First-principles data

Calculations on Sb on the Ca site in Sr$_{2}$CaO$_{3}$ (space group Fddd) (1 in every 4 substituted) with MACE-MPA-0 (machine-learned potential) yield a substitutional energy of 4.38 eV. Calculations on the neutral Mg vacancy in ordered Mg$_{0.25}$Zn$_{0.75}$Se (space group P-43m) (32-atom supercell) with PBEsol (remark: doubtful: the moment doesn't fit the electron count, so bands are partly filled on this k-mesh) yield a total magnetic moment per cell of 0.592 μ_B and a largest atomic spin magnetic moment of 0.063 μ_B. Calculations on the Ta$_{4}$GaAlC$_{2}$(11-20) surface (space group P-6m2) (7.7 Å thick film) with r2SCAN yield an E$_{vac}$ − E$_{F}$ of 3.85 eV. With PBEsol, we obtain for Co on the Ga site in D019 Fe$_{3}$Ga (1 in every 6 substituted) (remark: doubtful) a near-Fermi-level density of states (DOS, window half-width ≈ 0.4 eV) of 1.054 states/eV per atom, a spin polarization near the Fermi level of 16.14 %, a total magnetic moment per cell of 32.05 μ_B and a largest atomic spin magnetic moment of 2.014 μ_B. With DD-PBE0, we obtain for Ba2S5O (space group C2) a theoretical band-gap energy of 2.46 eV. Calculations on Ca4ZnCu5Al2 (space group Amm2) with OFR2 yield a near-Fermi-level density of states (DOS, window half-width ≈ 0.4 eV) of 0.469 states/eV per atom. With HSE06, we obtain for Hg on the Zn site in MgCdZn$_{2}$O$_{4}$ (space group Pmm2) (1 in every 8 substituted) (remark: doubtful: it includes the strain energy of another functional's geometry) a substitutional energy of 2.88 eV. Calculations on the neutral Hf vacancy (next to 3 Hf, 1 Nb and 12 V) in Hf$_{3}$NbV$_{8}$ (space group Cm) (36-atom supercell) with HSE06 yield a near-Fermi-level density of states (DOS, window half-width ≈ 0.4 eV) of 0.987 states/eV per atom. Calculations on Co on the Rh site in BaRhZn$_{2}$ (space group R3m) (1 in every 8 substituted) with LDA yield a near-Fermi-level density of states (DOS, window half-width ≈ 0.4 eV) of 0.564 states/eV per atom. With r2SCAN, we obtain for Ir on the Pt site in Zr$_{2}$PtSi$_{2}$ (space group P4/mbm) (1 in every 6 substituted) a cell parameter a of 6.347 angstrom, a unit cell dimension c of 4.167 angstrom, a doped-site bond distance d$_{avg}$, averaged over the 4 nearest neighbours of 2.453 angstrom and a change in average atomic volume of -0.179 %. Calculations on ordered Bi$_{2}$Se$_{0.5}$Te$_{2.5}$ (space group Imm2) with OFR2 (remark: doubtful: it includes the strain energy of another functional's geometry) yield a ΔE$_{f}$ of -0.08 eV per atom. With PBEsol, we obtain for TiTaO4 (space group P21/c) a longitudinal wave velocity of the polycrystalline aggregate of 6.941 km s⁻¹, a speed of sound (shear waves, polycrystal) of 3.630 km s⁻¹ and an elastic Debye temperature θ$_{D}$ of 541.7 K.